Simulation summary

underdense amorphous InGaZnO4 of density 5.24 g/cm³, H on metal at an O vacancy holding two H (charge 0) by LAK on r2SCAN geometries (remark: such values missed their lab check, which had only other elements; a learned potential made the glass; some sites include a lasting rearrangement of the glass) => ²H quadrupole coupling e²qQ/h (C_Q), average magnitude over 18 sites 0.068 MHz, ²H C_Q magnitude (min. of 18 sites) 0.034 MHz, largest ²H NMR quadrupolar coupling magnitude C_Q in a set of 18 sites 0.088 MHz, 1σ variation over 18 sites in the unsigned ²H NMR quadrupolar coupling C_Q 0.014 MHz, average of abs(C_Q) for hydrogen-2 over the 5 sites where it is bound to 1 Ga and 1 Zn 0.076 MHz, average of abs(C_Q) for hydrogen-2 over the 3 sites where it is bound to 1 In and 1 Zn 0.068 MHz
hydroxylated α-Al2O3(0001), with 15.3 bridging OH per nm², C atom (bonded to O and 2 C; one of 6 alike) of intact adsorbed In(acac)3, coverage 0.73 per nm² by r2SCAN+rVV10 => length of the C–O bond 1.27 Å, d_min(C–C) 1.41 Å, maximum C–C bond length 1.50 Å, vertical offset Δz from the highest non-H atom of the pre-adsorption surface 3.0 Å
a free-standing (001) film of 6 cation layers cut from monoclinic (P21/c) Hf0.5Zr0.5O2, Hf and Zr in alternate planes, 2×1 cell, bare, doped with 2 Ga for Hf and 1 O vacancy per 53 Å² cell, dopants in the second cation layer at the face with the lower vacuum level before doping by one-shot HSE06 on r2SCAN+rVV10 orbitals and geometries (remark: not checked against measurements; includes a lasting rearrangement of the host; the k-mesh can miss a band edge) => ionization energy of the face with the higher pre-doping vacuum level 8.73 eV, vacuum level minus VBM at the face whose vacuum level was lower before doping 8.82 eV, electron affinity at the face with the higher vacuum level before doping 3.60 eV, electron affinity on the side that had the lower vacuum level in the undoped film 3.68 eV, calculated band gap (counting any surface states) 5.1 eV
ordered Hf0.5Zr0.5O2 (Cmmm), Re-for-Hf substitution (ReHf) by HSE06 => FWHM at 300 K of the luminescence from electron capture by a centre of charge +1 0.70 eV
Al2O3 on Ga-terminated GaSb(001), O atom (bonded to 3 Al at 1.71 to 1.88 Å; 5.2 Å into the amorphous Al2O3 from the interface) in a stack by r2SCAN ΔSCF on HSE06 geometries (remark: atoms' shifts narrowly missed their lab check; one small model of the interface) => O 1s CLS vs. mean BE inside a-Al2O3 -0.63 eV
dimerized Ge(100) (2×1) fully covered by OH/H pairs, one per dimer, with the OH groups in line along one side of the row, In atom (in C2H6In; bonded to 2 C, and to 2 O of the surface) of reacted InMe3 (split into C2H6In (on O) and CH3 (on Ge)), surface coverage 0.78 nm⁻² by r2SCAN ΔSCF on r2SCAN+rVV10 geometries (remark: not checked against measurements; other products may be lower) => XPS chemical shift of In 3d5/2 referenced to In bound to 3 C in gaseous In(CH3)3 -0.92 eV, initial-state component of the In 3d5/2 CLS relative to In bonded to 3 C in gaseous TMIn 0.54 eV, final-state relaxation contribution to the In 3d5/2 XPS shift relative to In bonded to 3 C in the gas-phase InMe3 molecule -1.46 eV
aqueous Si–O hydrolysis (cluster: Si(OH)3-OSi(OH)F2, model for: SiO2, reagent: H2O, assisting species: H3PO4), plus 3 explicit H2O, etchant conc. 1 M, proceeding associatively by ωB97M-V/SMD//B3LYP-D4 (remark: this method missed its lab check) => relative free energy of the second transition structure (H transfer) at 25 °C, with the sum of the isolated reactants set to zero 72.1 kJ/mol, Gibbs free energy change from the separated reactants to the second intermediate, an adduct, at 25 °C 66.5 kJ/mol
gaseous Mg(EtCp)F, name: (ethylcyclopentadienyl)fluoromagnesium by G0W0@ωB97X-D3(BJ)//ωB97X-D3(BJ) (remark: not checked against measurements) => ionization energy of occupied level 14, counted from the highest, degenerate levels grouped 20.7 eV, ionization energy of occupied level 15, counted from the highest, degenerate levels grouped 22.6 eV, ionization energy of occupied level 16, counted from the highest, degenerate levels grouped 25.0 eV, ionization energy of occupied level 17, counted from the highest, degenerate levels grouped 27.2 eV, ionization energy of occupied level 18, counted from the highest, degenerate levels grouped 33.7 eV
amorphous Ga-Zn oxide (Ga:Zn = 2:1), O atom (bonded to 3 Ga at 1.86 to 1.95 Å) (the lower in coupling of 2 such), defect-free, quenched sample 5 by LAK on r2SCAN geometries (remark: such values missed their lab check; a learned potential made the glass) => electric quadrupole coupling constant C_Q of the O-17 nucleus 4.42 MHz
gaseous GeH3(NEt2), name: (diethylamino)germane by binary-encounter-Bethe (BEB) theory on G0W0 levels//ωB97X-D3(BJ) (remark: not checked against measurements) => Maxwellian EII rate coefficient at kT_e = 2 eV 5e-16 m³/s, Maxwellian EII rate coefficient at kT_e = 3 eV 3.9e-15 m³/s, Maxwellian EII rate coefficient at kT_e = 5 eV 2.6e-14 m³/s, Maxwellian EII rate coefficient at kT_e = 10 eV 1.3e-13 m³/s
co-substituted antipolar Pbca-ZrO2 with La at a cation fraction of 3.12% and H at an anion fraction of 1.56%, zero stress, one Zr31LaO63H special quasirandom structure (SQS) by PBEsol (remark: not checked against measurements) => smallest pseudocubic lattice constant 5.039 Å, length of the middle pseudocubic axis 5.089 Å, longest pseudocubic axis 5.257 Å
formation of B(CH2)(CH3)2 and H2O from B(CH3)3 and OH via gas-phase abstraction by transition-state theory with Eckart tunneling on r2SCAN-D4//ωB97X-D3(BJ) => log10 of the high-pressure-limit rate constant (cm³ molecule⁻¹ s⁻¹) at 100 °C -9.5, log10 of the high-pressure-limit rate constant (cm³ molecule⁻¹ s⁻¹) at 200 °C -9.9, log10 of the high-pressure-limit rate constant (cm³ molecule⁻¹ s⁻¹) at 300 °C -10.2, log10 of the high-pressure-limit rate constant (cm³ molecule⁻¹ s⁻¹) at 400 °C -10.4